## Al1 As1 P2 Sb2 [P-3m1]
HSE06 results
C33: 136.2 GPa
C44: 63.17 GPa
Poisson's ratio (Voigt–Reuss–Hill average): 0.295
longitudinal acoustic velocity (polycrystalline average): 5.138 km s⁻¹
polycrystalline transverse sound velocity: 2.769 km s⁻¹
θ_D from elastic constants: 336.1 K

## As1 C2 In1 Ti4 [P-6m2]
PBEsol results
C33: 272.8 GPa
C44: 112.9 GPa
Poisson's ratio (Voigt–Reuss–Hill average): 0.273
longitudinal acoustic velocity (polycrystalline average): 6.601 km s⁻¹
polycrystalline transverse sound velocity: 3.691 km s⁻¹
θ_D from elastic constants: 509.8 K

## Nb2TaVC4 [R-3m]
PBEsol results
C33: 551.1 GPa
C44: 250.8 GPa
Poisson's ratio (Voigt–Reuss–Hill average): 0.227
longitudinal acoustic velocity (polycrystalline average): 8.130 km s⁻¹
polycrystalline transverse sound velocity: 4.830 km s⁻¹
θ_D from elastic constants: 728.3 K

## P2 Rh1 Sc6 [P-62m]
HSE06 results
C33: 136.2 GPa
C44: 69.07 GPa
Poisson's ratio (Voigt–Reuss–Hill average): 0.272
longitudinal acoustic velocity (polycrystalline average): 6.305 km s⁻¹
polycrystalline transverse sound velocity: 3.526 km s⁻¹
θ_D from elastic constants: 435.5 K

## Bi5 Ga5 In1 P1 [P3m1]
PBEsol results
C33: 91.77 GPa
C44: 17.30 GPa
Poisson's ratio (Voigt–Reuss–Hill average): 0.303
longitudinal acoustic velocity (polycrystalline average): 3.169 km s⁻¹
polycrystalline transverse sound velocity: 1.685 km s⁻¹
θ_D from elastic constants: 179.3 K

## Al1 Ba1 Cu1 Si2 [I-4m2]
PBEsol results
C33: 129.7 GPa
C44: 26.81 GPa
Poisson's ratio (Voigt–Reuss–Hill average): 0.301
longitudinal acoustic velocity (polycrystalline average): 5.091 km s⁻¹
polycrystalline transverse sound velocity: 2.717 km s⁻¹
θ_D from elastic constants: 337.4 K

## Cl4 K2 Se1 [I4/mmm]
PBEsol results
C33: 22.06 GPa
C44: 5.71 GPa
Poisson's ratio (Voigt–Reuss–Hill average): 0.262
longitudinal acoustic velocity (polycrystalline average): 3.042 km s⁻¹
polycrystalline transverse sound velocity: 1.727 km s⁻¹
θ_D from elastic constants: 185.3 K

## Y3Sb2Te [P-3m1]
LDA results
C33: 102.7 GPa
C44: 61.97 GPa
Poisson's ratio (Voigt–Reuss–Hill average): 0.251
longitudinal acoustic velocity (polycrystalline average): 4.434 km s⁻¹
polycrystalline transverse sound velocity: 2.556 km s⁻¹
θ_D from elastic constants: 279.2 K